compound	case	functional	remark	initial-state Zn 2p BE shift vs. the perfect crystal (avg. of 4 atoms, 2.8 Å from defect center) [eV]	initial-state Zn 2p BE shift vs. the perfect crystal (avg. of 2 atoms, 4.6 Å from defect center) [eV]
wurtzite ZnO	Ga_Zn-Mg_Zn associate, in the q = +1 charge state	DFT-r2SCAN	such values missed their lab check, which had only other elements	0.55	0.28